Computed values

Within r2SCAN+rVV10, CsMgP (P4/nmm) is found to have a ⟨γ⟩_Wulff of 0.35 J/m^2, a surface area fraction of the dominant form on the equilibrium crystal shape of 60 %, a particle flatness (Wulff model) of 3.5, an elongation of the Wulff shape of 1, a degree of sphericity of the equilibrium crystal habit of 0.73 and a formation energy ΔE_f for a 5 nm crystallite of -0.712 eV/atom.